Calculated properties

cubic Ga<sub>7</sub>AlAs<sub>8</sub> [F-43m], point defect Ru<sub>Al</sub>, ordered phase of the alloy; DD-RSH-CAM (remark: spin-orbit coupling matters here, and is left out; less sure for a partly filled d or f shell; a charge may not be stable); transition level above valence band (0/-1): 1.34 eV; transition level below conduction band (0/-1): 0.37 eV; transition level above valence band (-1/-2): 1.40 eV; transition level below conduction band (-1/-2): 0.31 eV